Calculated properties

* ScCoSi in Pnma, (001) surface, ending in Sc over Si: DFT (r2SCAN) work function 2.84 eV
* Al$_3$B$_4$HoO$_{12}$ in R32, #155, (11$\bar{2}$3) surface plane, outermost layer O (out of Al$_2$BO), subsurface a half-occupied layer of B, Ho, a half-occupied layer of O, O, O (out of 3 O), AlBO (out of Al$_2$BO), 2 O, a half-occupied layer of O and Al, from the bulk band edges: hybrid DFT (HSE06) (remark: 4f levels left out) electron affinity 0.90 eV